DFT results

Compound & Space group & Method & Remark & Calculated band gap [eV] \\
\hline
monoclinic Br$_{16}$Nb$_{3}$Ta$_{3}$ & Cm & rSCAN & doubtful: the gap is so narrow that the bands may be crossed or inverted & 0.08 \\